Simulation summary

r2SCAN+rVV10 with HSE06 band edges gives I-42d CuGaS<sub>2</sub>(101)/Fd-3m Si(110), fit 2 a valence-band edge of CuGaS<sub>2</sub> above that of Si of -0.619 eV and a conduction-band edge of CuGaS<sub>2</sub> above that of Si of 0.449 eV. r2SCAN+rVV10 with HSE06 band edges gives Fd-3m Ge(110)/Pmc2<sub>1</sub> ScAlN<sub>2</sub>(010) [wurtzite (10-10)], fit 2 a valence-band edge of Ge above that of ScAlN<sub>2</sub> of 1.87 eV and a conduction-band edge of Ge above that of ScAlN<sub>2</sub> of -1.67 eV. r2SCAN+rVV10 with HSE06 band edges predicts that P-31m Li<sub>2</sub>ZrF<sub>6</sub>(10-10)/R-3c AlF<sub>3</sub>(01-12) has a valence-band edge of Li<sub>2</sub>ZrF<sub>6</sub> above that of AlF<sub>3</sub> of 0.0931 eV and a conduction-band edge of Li<sub>2</sub>ZrF<sub>6</sub> above that of AlF<sub>3</sub> of -1.67 eV. r2SCAN+rVV10 with HSE06 band edges predicts that BaNiO3(10-10) with a NiWO4(120) overlayer has a valence-band edge of NiWO<sub>4</sub> above that of BaNiO<sub>3</sub> of 0.147 eV and a conduction-band edge of NiWO<sub>4</sub> above that of BaNiO<sub>3</sub> of 0.837 eV. r2SCAN+rVV10 with HSE06 band edges predicts that P3<sub>2</sub>21 SiO<sub>2</sub>(10-10)/P4<sub>2</sub>/nmc HfO<sub>2</sub>(100) has a valence-band edge of SiO<sub>2</sub> above that of HfO<sub>2</sub> of -0.278 eV and a conduction-band edge of SiO<sub>2</sub> above that of HfO<sub>2</sub> of 1.28 eV. r2SCAN+rVV10 with HSE06 band edges predicts that C2/c Nb2O5(111) on C2/c Ta2O5(111), fit 2 has a valence-band edge of Nb<sub>2</sub>O<sub>5</sub> above that of Ta<sub>2</sub>O<sub>5</sub> of -0.169 eV and a conduction-band edge of Nb<sub>2</sub>O<sub>5</sub> above that of Ta<sub>2</sub>O<sub>5</sub> of -0.749 eV. r2SCAN+rVV10 with HSE06 band edges gives Fm-3m NaF(100)/P4/nmm Ba<sub>2</sub>OTe(001) a valence-band edge of NaF above that of Ba<sub>2</sub>OTe of -4.63 eV and a conduction-band edge of NaF above that of Ba<sub>2</sub>OTe of 1.79 eV. r2SCAN+rVV10 with HSE06 band edges gives Pm-3m KMgF3(110) on Pnma GdScO3(100) (remark: 4f levels left out) a valence-band edge of KMgF<sub>3</sub> above that of GdScO<sub>3</sub> of -3.32 eV and a conduction-band edge of KMgF<sub>3</sub> above that of GdScO<sub>3</sub> of 0.199 eV. r2SCAN+rVV10 with HSE06 band edges gives Ima2 Ba<sub>2</sub>In<sub>2</sub>O<sub>5</sub>(100)/F-43m AlSb(100) a valence-band edge of Ba<sub>2</sub>In<sub>2</sub>O<sub>5</sub> above that of AlSb of -1.18 eV and a conduction-band edge of Ba<sub>2</sub>In<sub>2</sub>O<sub>5</sub> above that of AlSb of -0.556 eV. r2SCAN+rVV10 with HSE06 band edges gives Cs2PtCl6(110) with a TiCoSb(110) overlayer a valence-band edge of TiCoSb above that of Cs<sub>2</sub>PtCl<sub>6</sub> of 2.07 eV and a conduction-band edge of TiCoSb above that of Cs<sub>2</sub>PtCl<sub>6</sub> of 0.316 eV. r2SCAN+rVV10 with HSE06 band edges predicts that Pnma NdGaO<sub>3</sub>(100)/Pm-3m LaAlO<sub>3</sub>(110) (remark: 4f levels left out) has a valence-band edge of NdGaO<sub>3</sub> above that of LaAlO<sub>3</sub> of -0.369 eV and a conduction-band edge of NdGaO<sub>3</sub> above that of LaAlO<sub>3</sub> of 0.437 eV. r2SCAN+rVV10 with HSE06 band edges gives P-3m1 HfSe<sub>2</sub>(0001)/R-3m Al<sub>4</sub>C<sub>3</sub>(0001), fit 2 a valence-band edge of HfSe<sub>2</sub> above that of Al<sub>4</sub>C<sub>3</sub> of -0.285 eV and a conduction-band edge of HfSe<sub>2</sub> above that of Al<sub>4</sub>C<sub>3</sub> of -1.43 eV. r2SCAN+rVV10 with HSE06 band edges predicts that I4/mmm Ca<sub>2</sub>ZnN<sub>2</sub>(001)/F-43m AlAs(100) has a valence-band edge of Ca<sub>2</sub>ZnN<sub>2</sub> above that of AlAs of -0.216 eV and a conduction-band edge of Ca<sub>2</sub>ZnN<sub>2</sub> above that of AlAs of -0.597 eV. r2SCAN+rVV10 with HSE06 band edges predicts that Pm-3m TlCl(100) on P63mc BeO(10-10) has a valence-band edge of TlCl above that of BeO of 3.29 eV and a conduction-band edge of TlCl above that of BeO of -4.04 eV. r2SCAN+rVV10 with HSE06 band edges gives P3<sub>1</sub>21 AlPO<sub>4</sub>(10-10)/R3m InGaZnO<sub>4</sub>(11-20) a valence-band edge of AlPO<sub>4</sub> above that of InGaZnO<sub>4</sub> of -1.26 eV and a conduction-band edge of AlPO<sub>4</sub> above that of InGaZnO<sub>4</sub> of 3.59 eV. r2SCAN+rVV10 with HSE06 band edges predicts that Cmc2<sub>1</sub> BaZnF<sub>4</sub>(010)/Fm-3m YN(100) has a valence-band edge of BaZnF<sub>4</sub> above that of YN of -5.62 eV and a conduction-band edge of BaZnF<sub>4</sub> above that of YN of 0.482 eV.